Calculated properties

- half-Heusler GaPtTa: r2SCAN 1D u_rms(Ta) at 0 K 0.027 Å, 1D u_rms(Pt) at 0 K 0.027 Å, 1D u_rms(Ga) at 0 K 0.038 Å
- CaV2(PO4)3 [C2]: r2SCAN+U 1D u_rms(Ca) at 0 K 0.053 Å, 1D u_rms(V) at 0 K 0.038 Å, 1D u_rms(P) at 0 K 0.039 Å, 1D u_rms(O) at 0 K 0.061 Å
- orthorhombic Ba4CaMg3 [#47]: r2SCAN superconducting gap Δ 0.021 meV, λL 90 nm, coherence length ξ 2600 nm, phonon-enhanced Sommerfeld coefficient 24 mJ/(K² mol of formula units), N(EF) for both spins 0.91 per eV per atom, plasma frequency 2.6 eV
- orthorhombic As2OSeSr5 [#36], temp. 300 K: r2SCAN+rVV10 single-grain lattice thermal conductivity κl (a axis, 100 nm grain) 1.7 W m⁻¹ K⁻¹, intragranular κ_lat along the b axis (grain size 100 nm) 0.75 W m⁻¹ K⁻¹, lattice thermal conductivity along the c axis within a single 100 nm grain 0.78 W m⁻¹ K⁻¹
- orthorhombic CdMg3O4 [#65]: r2SCAN electron polaron coupling constant α 1.58, polaronic binding energy of a conduction electron 121 meV, polaron mass for electrons 0.42 m₀, Fröhlich electron-phonon coupling parameter for holes 4.27, polaronic binding energy of a hole 340 meV, effective longitudinal optical phonon frequency 75 meV
- triclinic Ge8SSe7 [#2]: r2SCAN with spin–orbit coupling (remark: The undoped crystal's own electrons and holes change the coefficient by 10 μV/K or more up to 10¹⁸ per cm³ at 900 K, and the second set's often at heavier doping and lower temperature too. Those values hang on the gap, and on giving electrons and holes the same relaxation time. r2SCAN usually makes a gap too narrow. HSE06 gives these bands a gap of 1.39 eV) undoped Seebeck coefficient along the best-conducting direction at 600 K -676 μV/K, undoped Seebeck coefficient along the best-conducting direction at 900 K -434 μV/K, undoped Seebeck coefficient along the second-best conducting direction at 600 K -366 μV/K, undoped Seebeck coefficient along the second-best conducting direction at 900 K -297 μV/K, intrinsic S at T = 600 K along the principal axis with the smallest σ -297 μV/K, intrinsic S at T = 900 K along the principal axis with the smallest σ -215 μV/K
- orthorhombic CdHgS2 [#33], temp. 300 K: r2SCAN+rVV10 single-grain lattice thermal conductivity κl (a axis, 100 nm grain) 0.56 W m⁻¹ K⁻¹, intragranular κ_lat along the b axis (grain size 100 nm) 0.59 W m⁻¹ K⁻¹, lattice thermal conductivity along the c axis within a single 100 nm grain 0.65 W m⁻¹ K⁻¹
- orthorhombic As4Cd2Sn [#62], temp. 600 K: r2SCAN+rVV10 lattice thermal conductivity κL 1.3 W m⁻¹ K⁻¹, phonon thermal conductivity of the isotopically pure crystal 1.3 W m⁻¹ K⁻¹, phonon thermal conductivity for a grain size of 100 nm 0.85 W m⁻¹ K⁻¹, lattice thermal diffusivity 0.79 mm²/s, heat capacity at constant volume (Cv) 1.59 MJ/(m³ K), heat-capacity-weighted anharmonic phonon linewidth as a percentage of frequency 4.3
- cubic B12H12Rb2 [#202], conduction electrons: HSE06 with spin–orbit coupling thermoelectric power at 900 K and a carrier density of 1e+18 cm⁻³ -565 μV/K, thermoelectric power at 900 K and a carrier density of 1e+19 cm⁻³ -368 μV/K, thermoelectric power at 900 K and a carrier density of 1e+20 cm⁻³ -181 μV/K
- monoclinic As4Ba2CaIn2 [#12], temp. 300 K: r2SCAN+rVV10 Λ_median of heat-carrying phonons 25 nm, κ-weighted median phonon speed 1.9 km/s, thermal-conductivity-weighted median phonon lifetime 11 ps
- orthorhombic Bi2Ca [#63], hole transport: r2SCAN with spin–orbit coupling (remark: The undoped crystal's own electrons and holes change the coefficient by 10 μV/K or more up to 10²¹ per cm³ at 300 K, up to 10²¹ at 600 K and up to 10²¹ at 900 K, and the second set's often at heavier doping and lower temperature too. Those values, of which some even have their sign reversed, hang on the overlap, and on giving electrons and holes the same relaxation time. r2SCAN can close a real gap) thermoelectric power at 300 K and a carrier density of 1e+18 cm⁻³ -20 μV/K, thermoelectric power at 300 K and a carrier density of 1e+19 cm⁻³ -20 μV/K, thermoelectric power at 300 K and a carrier density of 1e+20 cm⁻³ -21 μV/K, thermoelectric power at 300 K and a carrier density of 1e+21 cm⁻³ -19 μV/K
- rhombohedral HfRh2Sb2Zr [#160]: r2SCAN ωLO,max 243 cm^-1
- trigonal FeLaN2 [#152], temp. 600 K: r2SCAN lattice contribution to the thermal conductivity parallel to a 3.5 W m⁻¹ K⁻¹, b-axis lattice thermal conductivity 3.5 W m⁻¹ K⁻¹, lattice thermal conductivity κl in the c direction 4.3 W m⁻¹ K⁻¹
- orthorhombic BaGeSe3 [#64], temp. 300 K: r2SCAN+rVV10 single-grain lattice thermal conductivity κl (a axis, 100 nm grain) 0.72 W m⁻¹ K⁻¹, intragranular κ_lat along the b axis (grain size 100 nm) 0.44 W m⁻¹ K⁻¹, lattice thermal conductivity along the c axis within a single 100 nm grain 0.46 W m⁻¹ K⁻¹
- orthorhombic CaNiO4Pt [#74]: r2SCAN+U and HSE06 static k value 8.7
- tetragonal Ca2NSbZn [#123]: HSE06 with spin–orbit coupling intrinsic conductivity per unit relaxation time (σ/τ) at T = 300 K 49 ×10¹⁸ per Ω m s, intrinsic conductivity per unit relaxation time (σ/τ) at T = 600 K 50 ×10¹⁸ per Ω m s, intrinsic conductivity per unit relaxation time (σ/τ) at T = 900 K 53 ×10¹⁸ per Ω m s
- orthorhombic AsCa3N [#62]: r2SCAN static k value 24.6
- monoclinic Bi2F2O9Rb2Se3 [#8]: r2SCAN electronic dielectric constant 3.56, ionic dielectric constant 19.5, refractive index n 1.89, birefringence Δn 0.124, sub-gap reflectivity R 0.094, electronic polarisability 33.4 Å³ per formula unit
- orthorhombic CrO5TiY [#55], temp. 300 K: r2SCAN+U upper cut-off frequency enclosing 50% of the integrated spectral thermal conductivity κ(ω) for 100 nm grains 92 cm^-1, upper cut-off frequency enclosing 90% of the integrated spectral thermal conductivity κ(ω) for 100 nm grains 320 cm^-1
- SrAl4 [I4/mmm]: r2SCAN resistivity ρ at 300 K 22.0 micro-ohm cm
- orthorhombic Ag2O5Si2 [#60]: r2SCAN with spin–orbit coupling undoped a-axis Seebeck coefficient at 900 K -840 μV/K, b-axis Seebeck coefficient αb (undoped, T = 900 K) -669 μV/K, undoped thermopower at 900 K with ∇T along c -897 μV/K
- CaHfS3 [Pnma]: r2SCAN convex hull distance ΔE_hull 30 meV/atom, cohesive energy 5.50 eV/atom, D_calc 4.78 g/cm³, heat of formation with spin-orbit effects included -2.040 eV/atom
- triclinic F6SrV [#2]: r2SCAN+U E_f -3.52 eV/atom
- tetragonal Ba4ORbSb3 [#140]: r2SCAN+rVV10 (remark: without LO-TO splitting) highest optical phonon frequency at Γ 296 cm^-1
- tetragonal GaMg [#88]: r2SCAN plasma frequency along the a axis 5.4 eV, ħω_p,c 4.1 eV
- hexagonal NSn3Zr5 [#193]: PBEsol with spin–orbit coupling resistivity ρ at 300 K 69.0 micro-ohm cm
- ZrSe2 [P63mc]: HSE06 with spin–orbit coupling σa/τ (undoped, 600 K) 0.0026 ×10¹⁸ per Ω m s, σa/τ (undoped, 900 K) 0.092 ×10¹⁸ per Ω m s, ratio of c-axis electrical conductivity to relaxation time at 600 K without doping 0.00073 ×10¹⁸ per Ω m s, ratio of c-axis electrical conductivity to relaxation time at 900 K without doping 0.027 ×10¹⁸ per Ω m s
- monoclinic AlCa3N3 [#14]: r2SCAN ωLO,max 742 cm^-1
- stibnite S3Sb2: r2SCAN with spin–orbit coupling thermopower of the undoped material at 900 K assuming DOS-proportional scattering -636 μV/K
- Al9CrO12(BO3)2 [P1]: r2SCAN+U and HSE06 ωLO,max 1433 cm^-1
- trigonal F6PdSrZn [#149]: r2SCAN mean onsite force constant of the strontium atoms 119 N/m, mean onsite force constant of the zinc atoms 175 N/m, mean onsite force constant of the palladium atoms 239 N/m, mean onsite force constant of the fluorine atoms 93 N/m
- monoclinic B2K2S7 [#15], temp. 600 K: r2SCAN lattice contribution to the thermal conductivity parallel to a 0.76 W m⁻¹ K⁻¹, b-axis lattice thermal conductivity 0.43 W m⁻¹ K⁻¹, lattice thermal conductivity κl in the c direction 0.55 W m⁻¹ K⁻¹